A surface Al atom (bonded to 7 Al, and to Cl and Ti of the adsorbate; 0.2 Å above the adsorbate-free surface's top heavy atom) beside the adsorbed product of the step TiCl4 → TiCl3* + Cl* on bare Al(111) surface (adsorbed at a surface density of 0.91 × 10¹⁴ per cm²) was studied in r²SCAN+rVV10 (remark: the product may have lower forms), where its lower end of the Al–Al bond-length range equals 2.79 angstrom, its longest Al-Al bond distance equals 3.00 angstrom, its r(Al_surf–Cl_ads) equals 2.55 angstrom and its r(Al_surf–Ti_ads) equals 3.02 angstrom.